transition-state theory on r2SCAN+rVV10 predicts that the etch step (*Ge)2(*GeH)GeH + H2O(g) + H2O(g) → (*Ge)2GeH(OH) + *GeH2 + H2O(g) (H2O breaking the Ge-Ge dimer bond, with a second H2O as the proton's relay) on Ge(100)-(2×1):H with one H per dimer atom (1.28 nm² slab model) (remark: this method missed its lab check on barriers) has a log10 of the rate constant in s⁻¹ for reaction from the adsorbed state at 25 °C of -9.6, a log10 of the rate constant in s⁻¹ for reaction from the adsorbed state at 250 °C of -0.8 and a log10 of the rate constant in s⁻¹ for reaction from the adsorbed state at 600 °C of 3.7. transition-state theory on HSE06-D3(BJ)//r2SCAN+rVV10 with a CCSD(T) cluster correction gives the etch step (*N)2(*NH)Si(OH) + H2O(g) + H2O(g) → (*N)(*NH)Si(OH)2 + *NH + H2O(g) (H2O breaking the Si-N back bond (to *N), with a second H2O as the proton's relay) on β-Si<sub>3</sub>N<sub>4</sub>(0001) (NH<sub>2</sub>: 6.0 nm⁻², NH: 6.0 nm⁻²) (1.50 nm² slab model) (remark: r2SCAN+rVV10 missed its lab check on barriers; a lower path may exist) a log10 of the rate constant in s⁻¹ for reaction from the adsorbed state at 25 °C of -25.4, a log10 of the rate constant in s⁻¹ for reaction from the adsorbed state at 250 °C of -9.6 and a log10 of the rate constant in s⁻¹ for reaction from the adsorbed state at 600 °C of -1.1.